DFT results

| formula | case | theory | remark | result |
|---|---|---|---|---|
| reaction MoH2Cp2* → MoHCp2* + H* on Mo(110) precovered with 6.8 O per nm² | 1.75 nm² cell | harmonic transition-state theory on r²SCAN+rVV10//rev-vdW-DF2 | the same calculation in rev-vdW-DF2 missed its lab check on clean surfaces' barriers; may be too fast, as any rise to the separated fragments isn't counted | log10 of the reactive sticking coefficient at 300 °C, neglecting site blocking by the layer 0.0 |
| the reaction HCOOH* → HCO* + OH* on Ir(111) precovered with 1.9 (EtCp) per nm² | 1.61 nm² cell | harmonic transition-state theory on RPBE//rev-vdW-DF2 | any barrier to entering the layer is left out | log10 of the reactive sticking coefficient at 300 °C, neglecting site blocking by the layer -12.2 |
| *CH<sub>3</sub>CH<sub>2</sub>I → *C<sub>2</sub>H<sub>5</sub> + *I on CO*-precovered Rh(111), 9.9 CO* nm⁻² | 1.01 nm² cell | harmonic transition-state theory on r²SCAN+rVV10//rev-vdW-DF2 | the same calculation in rev-vdW-DF2 missed its lab check on clean surfaces' barriers; any barrier to entering the layer is left out; the slab's lower magnetic state isn't used | log10 of the reactive sticking coefficient at 300 °C, neglecting site blocking by the layer -2.0 |
| the reaction SiCl4* → SiCl3* + Cl* on Si-terminated tetragonal WSi2(112) precovered with 14.5 Si per nm² | 1.24 nm² cell | harmonic transition-state theory on rev-vdW-DF2 | this method missed its lab check on clean surfaces' barriers; the search may have missed a lower arrangement of the layer; the saddle is mainly another motion than the bond's breaking | log10 of the reactive sticking probability at 300 °C -3.8 |
| the reaction Co(CH2CHCH2)(CO)3* → Co(CO)3* + CH2CHCH2* on Co/Si-terminated CoSi(100) precovered with 14.1 Si per nm² | 1.56 nm² cell | harmonic transition-state theory on optB88-vdW//rev-vdW-DF2 | the same calculation in rev-vdW-DF2 missed its lab check on clean surfaces' barriers; the barrier may be far too high, as the path may not begin at the reactant's lowest pose; the surface itself rearranges; DFT didn't follow the whole path; may be too fast, as any rise to the separated fragments isn't counted | log10 of the reactive sticking probability at 300 °C -5.1 |
| the reaction Ru(cymene)(chd)* → Ru(cyclo[C(C(CH3)2)CHCHC(CH3)CHCH])(chd)* + H* on Ru(0001) precovered with 5.0 O per nm² | 1.59 nm² cell, chd: 1,3-cyclohexadiene, cymene: p-cymene | harmonic transition-state theory on RPBE//rev-vdW-DF2 | any barrier to entering the layer is left out; may be too fast, as any rise to the separated fragments isn't counted | log10 of the reactive sticking coefficient at 300 °C, neglecting site blocking by the layer -24.7 |